Computed values

DFT (r2SCAN) run on B2Ru5TiZr2 (space group No. 127) finished: average atomic basin volume of zirconium from Bader analysis = 12.3 Å3, average atomic basin volume of titanium from Bader analysis = 9.2 Å3, average atomic basin volume of ruthenium from Bader analysis = 17.1 Å3, average atomic basin volume of boron from Bader analysis = 7.8 Å3
DFT (r2SCAN) run on LaPt2Sn2 (space group No. 11) finished: average atomic basin volume of lanthanum from Bader analysis = 22.9 Å3, average atomic basin volume of platinum from Bader analysis = 25.4 Å3, average atomic basin volume of tin from Bader analysis = 20.1 Å3
DFT (r2SCAN) run on AcBiHLi (space group No. 156) finished: average atomic basin volume of lithium from Bader analysis = 3.5 Å3, average atomic basin volume of actinium from Bader analysis = 27.1 Å3, average atomic basin volume of bismuth from Bader analysis = 46.4 Å3, average atomic basin volume of hydrogen from Bader analysis = 11.4 Å3
DFT (r2SCAN) run on CeAcSbO2 (space group I4mm) finished: average atomic basin volume of cerium from Bader analysis = 19.4 Å3, average atomic basin volume of actinium from Bader analysis = 23.6 Å3, average atomic basin volume of antimony from Bader analysis = 43.9 Å3, average atomic basin volume of oxygen from Bader analysis = 13.6 Å3
DFT (r2SCAN) run on LaO8Rb3Sb2 (space group No. 164) finished: average atomic basin volume of rubidium from Bader analysis = 26.0 Å3, average atomic basin volume of lanthanum from Bader analysis = 18.6 Å3, average atomic basin volume of antimony from Bader analysis = 13.3 Å3, average atomic basin volume of oxygen from Bader analysis = 19.1 Å3
DFT (r2SCAN) run on NbTiZn (space group No. 129) finished: average atomic basin volume of titanium from Bader analysis = 12.5 Å3, average atomic basin volume of niobium from Bader analysis = 19.2 Å3, average atomic basin volume of zinc from Bader analysis = 17.7 Å3
DFT (r2SCAN) run on Ag8Mg2Zn (space group No. 44) finished: average atomic basin volume of magnesium from Bader analysis = 6.5 Å3, average atomic basin volume of silver from Bader analysis = 20.9 Å3, average atomic basin volume of zinc from Bader analysis = 14.5 Å3
DFT (r2SCAN) run on CoNi2Si (space group No. 123) finished: average atomic basin volume of nickel from Bader analysis = 10.4 Å3, average atomic basin volume of cobalt from Bader analysis = 10.3 Å3, average atomic basin volume of silicon from Bader analysis = 10.7 Å3